At the r2SCAN on r2SCAN+rVV10 geometries level, a free-standing (101) film of 6 cation layers cut from tetragonal (P42/nmc) ZrO2 (indexed on a 3.6 × 3.6 × 5.2 Å cell, with 2 H2O taken up on each face, doped with 1 Al for Zr and 1 interstitial H per 45 Å² cell, dopants in the second cation layer) (remark: not checked against measurements; sensitive to the arrangement of H) shows a vacuum-level step change ΔΔE_vac (doped minus undoped, dopant side minus opposite side) of -0.08 eV. According to LDA on r2SCAN+rVV10 geometries, a free-standing (111) film of 6 cation layers cut from polar orthorhombic (Pca21) Hf0.5Zr0.5O2 (polar axis c, Hf and Zr in alternate planes, with 1 × (OH⁻ added on the positive face and H⁺ added on the negative face), doped with 1 Si for Hf per 45 Å² cell, dopants in the outermost cation layer at the polarization's positive face) (remark: not checked against measurements; sensitive to the arrangement of H) has a vacuum-level step change ΔΔE_vac (doped minus undoped, positive minus negative side of the polarisation) of -0.27 eV. At the PBEsol on r2SCAN+rVV10 geometries level, a freestanding (001)-oriented monoclinic Hf₀.₅Zr₀.₅O₂ (P21/c) thin film with a thickness of 6 cation layers (Hf and Zr in alternate planes, 2×1 cell, bare, doped with 1 Ca for Hf and 1 O vacancy per 53 Å² cell, dopants in the middle layers) (remark: not checked against measurements; its sign can depend on which middle layer the dopants took) shows a doping-induced change in the vacuum-level step (face with the higher undoped vacuum level minus face with the lower) of 0.32 eV. According to r2SCAN+rVV10, a freestanding (111)-oriented Hf₀.₅Zr₀.₅O₂ thin film 6 cation layers thick, cut from the ferroelectric orthorhombic Pca2_1 phase (polar axis c, Hf and Zr in alternate planes, with 1 × (OH⁻ added on the positive face and H⁺ added on the negative face), doped with 2 Gd for Hf and 1 O vacancy per 45 Å² cell, dopants in the outermost cation layer at the polarization's positive face) (remark: not checked against measurements; includes a lasting rearrangement of the host; sensitive to the arrangement of H) has a vacuum-level step change ΔΔE_vac (doped minus undoped, positive minus negative side of the polarisation) of -0.90 eV. At the r2SCAN on r2SCAN+rVV10 geometries level, a freestanding (001)-oriented ZrO₂ thin film 6 cation layers thick, cut from the ferroelectric orthorhombic Pca2_1 phase (polar axis c, 1×2 cell, with 2 × (OH⁻ added on the positive face and H⁺ added on the negative face), doped with 2 Lu for Zr and 1 O vacancy per 53 Å² cell, dopants in the outermost cation layer at the polarization's negative face) (remark: not checked against measurements; sensitive to the arrangement of H) shows a vacuum-level step change ΔΔE_vac (doped minus undoped, positive minus negative side of the polarisation) of -0.82 eV. According to r2SCAN+rVV10, a free-standing (0001) film of 7 cation layers cut from wurtzite (P63mc) AlN (2×2 cell, with 3 × (OH⁻ added on the positive face and H⁺ added on the negative face), doped with 1 Sc for Al per 33 Å² cell, dopants in the outermost cation layer at the polarization's positive face) (remark: not checked against measurements; includes a lasting rearrangement of the host; sensitive to the arrangement of H) has a vacuum-level step change ΔΔE_vac (doped minus undoped, positive minus negative side of the polarisation) of 0.04 eV. According to PBEsol on r2SCAN+rVV10 geometries, a freestanding (001)-oriented HfO₂ thin film 6 cation layers thick, cut from the ferroelectric orthorhombic Pca2_1 phase (polar axis c, 1×2 cell, with 2 × (OH⁻ added on the positive face and H⁺ added on the negative face), doped with 1 Mg for Hf and 1 O vacancy per 52 Å² cell, dopants in the middle layers) (remark: not checked against measurements; the doped film is only metastable; includes a lasting rearrangement of the host; includes a rearrangement of a face; sensitive to the arrangement of H; its sign can depend on which middle layer the dopants took) has a vacuum-level step change ΔΔE_vac (doped minus undoped, positive minus negative side of the polarisation) of -1.26 eV. At the PBEsol on r2SCAN+rVV10 geometries level, a free-standing (101) film of 6 cation layers cut from tetragonal (P42/nmc) HfO2 (indexed on a 3.6 × 3.6 × 5.2 Å cell, with 2 H2O taken up on each face, doped with 1 Si for Hf per 45 Å² cell, dopants in the second cation layer at the face with the lower vacuum level before doping) (remark: not checked against measurements; sensitive to the arrangement of H) shows a doping-induced change in the vacuum-level step (face with the higher undoped vacuum level minus face with the lower) of 0.65 eV. According to r2SCAN on r2SCAN+rVV10 geometries, a freestanding (001)-oriented Hf₀.₅Zr₀.₅O₂ thin film 6 cation layers thick, cut from the ferroelectric orthorhombic Pca2_1 phase (polar axis c, Hf and Zr in alternate planes, 1×2 cell, with 2 × (OH⁻ added on the positive face and H⁺ added on the negative face), doped with 2 Dy for Hf and 1 O vacancy per 53 Å² cell, dopants in the outermost cation layer at the polarization's positive face) (remark: not checked against measurements; includes a lasting rearrangement of the host; sensitive to the arrangement of H) has a vacuum-level step change ΔΔE_vac (doped minus undoped, positive minus negative side of the polarisation) of -0.19 eV. According to PBEsol on r2SCAN+rVV10 geometries, a freestanding (-111)-oriented monoclinic HfO₂ (P21/c) thin film with a thickness of 6 cation layers (with 2 H2O taken up on each face, doped with 1 La for Hf and 1 interstitial H per 44 Å² cell, dopants in the second cation layer) (remark: not checked against measurements; sensitive to the arrangement of H) has a vacuum-level step change ΔΔE_vac (doped minus undoped, dopant side minus opposite side) of -0.25 eV. According to LDA on r2SCAN+rVV10 geometries, a free-standing HfO₂ slab (parent phase: tetragonal P42/nmc, orientation: (101), cation layers: 6) (indexed on a 3.6 × 3.6 × 5.2 Å cell, with 2 H2O taken up on each face, doped with 1 Ti for Hf per 45 Å² cell, dopants in the second cation layer at the face with the lower vacuum level before doping) (remark: not checked against measurements; the doped film is only metastable; sensitive to the arrangement of H) has a doping-induced change in the vacuum-level step (face with the higher undoped vacuum level minus face with the lower) of 0.44 eV. According to LDA on r2SCAN+rVV10 geometries, a free-standing Hf₀.₅Zr₀.₅O₂ slab (parent phase: tetragonal P42/nmc, orientation: (101), cation layers: 6) (indexed on a 3.6 × 3.6 × 5.2 Å cell, Hf and Zr in alternate planes, with 2 H2O taken up on each face, doped with 1 La for Hf and 1 interstitial H per 45 Å² cell, dopants in the outermost cation layer at the face with the higher vacuum level before doping) (remark: not checked against measurements; sensitive to the arrangement of H) has a doping-induced change in the vacuum-level step (face with the higher undoped vacuum level minus face with the lower) of -0.81 eV.